Simulation summary

- monoclinic La3PdZn in C2/m, no. 12: GGA-PBEsol formation enthalpy -0.39 eV atom⁻¹
- tetragonal Mg6CuZn in I4/mmm, no. 139: GGA-PBEsol formation enthalpy -0.02 eV atom⁻¹
- monoclinic AgNCO in P2_1/m, no. 11: r²SCAN+D3(BJ) formation enthalpy -0.30 eV atom⁻¹ [expt.: formation enthalpy -88.3 kJ/mol (298.15 K)]
- monoclinic Sr5N2S2 in C2/m, no. 12: GGA-PBEsol formation enthalpy -1.27 eV atom⁻¹
- orthorhombic Ba3SrO4 in Cmmm, no. 65: LDA formation enthalpy -2.94 eV atom⁻¹
- trigonal Cd6Zn6S9Te2Se in P31m, no. 157: MACE-MPA-0 (machine-learned potential) formation enthalpy -0.65 eV atom⁻¹
- orthorhombic CrCoP in Pnma, no. 62: TM (remark: doubtful: it includes the strain energy of another functional's geometry) formation enthalpy -0.63 eV atom⁻¹
- Sc2PdCu2 in P4/mbm: r²SCAN formation enthalpy -0.43 eV atom⁻¹
- monoclinic Al2Si2TeSe in P2/m, no. 10: rev-vdW-DF2 formation enthalpy -0.38 eV atom⁻¹
- U2O2Cl5 in Cmmm: rMS-RPBEl formation enthalpy -1.99 eV atom⁻¹ [expt.: U2O2Cl5 (phase not stated): formation enthalpy -2197.4 kJ/mol (single crystal, 298.15 K, solution calorimetry)]
- Hf4S4TeSe3, 2D form: PET-MAD-S 1.6 (machine-learned potential) formation enthalpy -1.60 eV atom⁻¹
- tetragonal BaPdP in I4_1md, no. 109: MACE-MPA-0 (machine-learned potential) formation enthalpy -0.92 eV atom⁻¹
- IrGe2 in Fm-3m: PET-OMAD-S (machine-learned potential) formation enthalpy -0.25 eV atom⁻¹
- tetragonal Pd2AuGa2 in P4/mbm, no. 127: LDA (remark: doubtful: it includes the strain energy of another functional's geometry) formation enthalpy -0.49 eV atom⁻¹
- trigonal WMo2CrN4 in P3m1, no. 156: r²SCAN formation enthalpy -0.43 eV atom⁻¹
- orthorhombic ZrSnTe4 in Imma, no. 74: OFR2 (remark: doubtful: it includes the strain energy of another functional's geometry) formation enthalpy -0.51 eV atom⁻¹
- orthorhombic Mg4MoW3N8 in Imm2, no. 44: SevenNet-0 (machine-learned potential) formation enthalpy -0.78 eV atom⁻¹
- tetragonal BePbSb2 in I-42d, no. 122: PET-OMAD-S (machine-learned potential) formation enthalpy 0.14 eV atom⁻¹
- Pb6STe2Se3 in C2/m: LDA (remark: doubtful: it includes the strain energy of another functional's geometry) formation enthalpy -0.48 eV atom⁻¹
- orthorhombic Rb2PdBr3I in Amm2, no. 38: PET-MAD-S 1.6+D3(BJ) (machine-learned potential) formation enthalpy -1.46 eV atom⁻¹
- orthorhombic TiSe5 in Cmcm, no. 63: PET-OMat-S+D3(BJ) (machine-learned potential) formation enthalpy -0.56 eV atom⁻¹
- trigonal Ba5Nb4O15 in P-3m1, no. 164: rMS-RPBEl (remark: doubtful: it includes the strain energy of another functional's geometry) formation enthalpy -2.80 eV atom⁻¹
- RhAsS in Pmn21: HSE06 (remark: doubtful: it includes the strain energy of another functional's geometry) formation enthalpy -0.83 eV atom⁻¹
- Pb4ZnCdSn2Te8 in I4/mmm: LDA (remark: doubtful: it includes the strain energy of another functional's geometry) formation enthalpy -0.22 eV atom⁻¹
- LaAu4 in I4/mmm: MS-B86bl formation enthalpy -0.61 eV atom⁻¹
- orthorhombic Ta5Sn in Cmmm, no. 65: GGA-PBEsol formation enthalpy -0.04 eV atom⁻¹
- orthorhombic AgSbS2 (silver antimony disulfide) in Pnma, no. 62: r²SCAN formation enthalpy -0.27 eV atom⁻¹ [expt.: AgSbS2 (phase not stated): formation enthalpy -103 kJ/mol, or -0.267 eV/atom (298 K, EMF)]
- tetragonal Ti6Ni3AgAl2 in I4mm, no. 107: GGA-PBEsol formation enthalpy -0.28 eV atom⁻¹
- tetragonal MnN (manganese mononitride) in I4/m, no. 87: MACE-MPA-0 (machine-learned potential) formation enthalpy -0.30 eV atom⁻¹
- Sr2CaGa2P4 in P1: GGA-PBEsol formation enthalpy -0.89 eV atom⁻¹
- rhombohedral Ta2VN3 in R32, no. 155: PET-MAD-S 1.6 (machine-learned potential) formation enthalpy -1.37 eV atom⁻¹
- tetragonal Zr5NiPt2 in P-4m2, no. 115: HSE06 (remark: doubtful: it includes the strain energy of another functional's geometry) formation enthalpy -0.60 eV atom⁻¹